{"formula": "anation of [Rh(H2O)6]³⁺ by C3H3N2⁻ in aqueous medium to yield [Rh(C3H4N2)(OH)(H2O)4]²⁺ and H2O", "case": "ligand, in any protonation state: pyrazole", "xc": "PBE0-D3(BJ)/SMD//B3LYP-D4 with 12 explicit outer waters", "remark": "the same calculation in ωB97M-V/SMD missed its lab check; the method's mean absolute error on like measurements is 3.3 log units", "log10 of the association constant at 25 °C": 20.3}
{"formula": "aqueous ligand exchange [Ce(H2O)8]³⁺ + C2H6O7P2²⁻ → [Ce(C2H6O7P2)(H2O)6]⁺ + 2 H2O", "case": "ligand, in any protonation state: 1-hydroxyethane-1,1-diphosphonate", "xc": "ωB97M-V/SMD//B3LYP-D4 with 12 explicit outer waters", "remark": "this method missed its lab check; the method's mean absolute error on like measurements is 2.5 log units", "log10 of the association constant at 25 °C": 10.6, "ΔrG° at 25 °C [kJ mol⁻¹]": -60.6}
{"formula": "aqueous equilibrium [Cu(C6H5N3)(H2O)2]⁺ + C6H5N3 ⇌ [Cu(C6H5N3)2(H2O)2]⁺", "case": "ligand, in any protonation state: benzotriazole", "xc": "r2SCAN-D4/SMD//B3LYP-D4 with 12 explicit outer waters", "remark": "the same calculation in ωB97M-V/SMD missed its lab check; the method's mean absolute error on like measurements is 2.9 log units", "log10 of the association constant at 25 °C": 4.5}
{"formula": "aqueous equilibrium [Ag(C2O4)(H2O)2]⁻ + C2O4²⁻ ⇌ [Ag(C2O4)2(H2O)]³⁻ + H2O", "case": "ligand, in any protonation state: oxalate", "xc": "ωB97M-V/SMD//B3LYP-D4 with 12 explicit outer waters", "remark": "this method missed its lab check; the method's mean absolute error on like measurements is 2.5 log units", "log10 of the association constant at 25 °C": -1.7, "ΔrG° at 25 °C [kJ mol⁻¹]": 9.9}